DFT results

methylated amorphous SiO2 (a model of SiOCH), with 2.8 Si-CH3 and 1.4 OH per nm², (1,3-cyclohexadiene)(p-cymene)ruthenium adsorbed on a full inhibitor layer of (dimethylamino)trimethylsilane (bound by SiMe3(NMe2) + H* → SiC3H9* + C2H7N; 0.7 per nm²), 1.45 nm² cell | ωB97M-V//r2SCAN+rVV10 (remark: not checked against measurements; one patch of a glass that a learned potential made; the slab may have a lower form) | energy of molecular adsorption, with negative values meaning bound: -0.95 eV